Computed values

crystal, symmetry, system, method, remark, result
Al2SbAs, "P-4m2, No. 115", O_{As}, r²SCAN+rVV10 with HSE06 band edges, further charges may be stable, (+/-) CTL above the VBM 0.69 eV; (+/-) CTL below the CBM 0.64 eV
BeCdS2, "I-42d, No. 122", S_{i}, r²SCAN with HSE06 band edges, -, (2+/+) CTL above the VBM 0.30 eV; (2+/+) CTL below the CBM 3.22 eV; (+/0) CTL above the VBM 0.74 eV; donor ionization energy (+/0) 2.79 eV; (0/2-) CTL above the VBM 3.18 eV; (0/2-) CTL below the CBM 0.34 eV
TaLaBa2O6, "P21/c, No. 14", Zr_{La}, DD-RSH-CAM, -, (+/0) CTL above the VBM 5.90 eV; donor ionization energy (+/0) 0.41 eV
Pr2MoB2O9, P-1, interstitial Mo, r²SCAN with HSE06 band edges, further charges may be stable; 4f levels left out, (2+/+) CTL above the VBM 2.68 eV; (2+/+) CTL below the CBM 2.05 eV; (+/0) CTL above the VBM 3.00 eV; donor ionization energy (+/0) 1.74 eV; acceptor ionization energy (0/-) 4.06 eV; (0/-) CTL below the CBM 0.68 eV